Calculated properties

Formula  Case  Functional  Remark  Result
β-Si3N4(0001) with 6.0 OH and 6.0 NH per nm²  reaction C3H9Si* + H2 → C3H10Si + H* at a full inhibitor layer of (dimethylamino)trimethylsilane (bound by SiMe3(NMe2) + H* → SiC3H9* + C2H7N; 2.0 per nm²), 1.50 nm² cell, gas at 10 Pa  transition-state theory on r2SCAN+rVV10  this method missed its lab check on layers' densities and losses; the slab has a lower form  log10 of the rate constant of desorption of the gaseous product in s⁻¹ (250 °C) 12.6; log10 of the reaction probability per collision (250 °C) -27.9
amorphous SiO₂ with 4.1 OH/nm²  reaction O-H* + RuCp2 → O-Ru(C5H5)* + CpH (RuCp2 = bis(cyclopentadienyl)ruthenium) at a full inhibitor layer of (dimethylamino)trimethylsilane (bound by SiMe3(NMe2) + H* → SiC3H9* + C2H7N; 2.8 per nm²), less one molecule per cell,, 1.45 nm² slab cell, gas phase at 10 Pa  transition-state theory on r2SCAN+rVV10  not checked against measurements; one patch of a glass that a learned potential made; the slab has a lower form; with estimated vibrations  log10 of the rate constant of desorption of the gaseous product in s⁻¹ (250 °C) 4.0; log10 of the reaction probability per collision (250 °C) -19.8
amorphous Al₂O₃ with 7.2 OH/nm²  reaction C2H5O* + H* → EtOH at a full inhibitor layer of ethanol (bound by EtOH + OH* → C2H5O* + H2O; 5.4 per nm²), 1.11 nm² of surface per supercell  transition-state theory on r2SCAN+rVV10  this method missed its lab check on layers' densities and losses; one patch of a glass that a learned potential made; the slab has a lower form  log10 of the rate constant of desorption of the gaseous product in s⁻¹ (250 °C) 9.8